How well do first-principles methods describe LiCaAlF6 (P-31c)?

Lattice thermal conductivity at 300 K: experiment: 5.5 W/(m K) (thermal conductivity, single crystal) | calculated: Boltzmann equation in PET-MAD, on a structure that the potential relaxed and DFT didn't, by the Boltzmann equation in a learned potential 4.6 W/(m K)